{"formula": "rhombohedral Sc5Zr3N8", "sg": "R-3m, No. 166", "xc": "r2SCAN", "crystallographic density Dx [g/cm3]": 5.45, "energy relative to the most stable decomposition products [meV/atom]": 3, "cohesion energy [eV/atom]": 6.85, "Fermi-level density of states [per eV per atom]": 0.21}
{"formula": "ScAlCO", "sg": "P63mc", "xc": "r2SCAN", "crystallographic density Dx [g/cm3]": 3.58, "energy relative to the most stable decomposition products [meV/atom]": -36, "cohesion energy [eV/atom]": 6.45}
{"formula": "orthorhombic CdSc2O4", "sg": "Pnma, No. 62", "xc": "r2SCAN", "crystallographic density Dx [g/cm3]": 5.00, "energy relative to the most stable decomposition products [meV/atom]": 111, "cohesion energy [eV/atom]": 5.93}
{"formula": "triclinic LaVN3", "sg": "P1, No. 1", "xc": "r2SCAN", "crystallographic density Dx [g/cm3]": 5.98, "energy relative to the most stable decomposition products [meV/atom]": 52, "cohesion energy [eV/atom]": 5.85}
{"formula": "tetragonal PrRu2Si2", "sg": "I4/mmm, No. 139", "xc": "r2SCAN", "crystallographic density Dx [g/cm3]": 7.57, "energy relative to the most stable decomposition products [meV/atom]": -176, "Fermi-level density of states [per eV per atom]": 0.41}
{"formula": "ZrPdGe", "sg": "Pnma", "xc": "r2SCAN", "crystallographic density Dx [g/cm3]": 8.73, "energy relative to the most stable decomposition products [meV/atom]": -150, "cohesion energy [eV/atom]": 5.51, "Fermi-level density of states [per eV per atom]": 0.06}
{"formula": "cubic Nb6SnSb", "sg": "Pm-3, No. 200", "xc": "r2SCAN", "crystallographic density Dx [g/cm3]": 8.94, "energy relative to the most stable decomposition products [meV/atom]": -2, "cohesion energy [eV/atom]": 5.85, "Fermi-level density of states [per eV per atom]": 1.11}
{"formula": "SrIn2P2", "sg": "P63/mmc", "xc": "r²SCAN+rVV10", "crystallographic density Dx [g/cm3]": 4.83, "energy relative to the most stable decomposition products [meV/atom]": -72, "cohesion energy [eV/atom]": 3.65}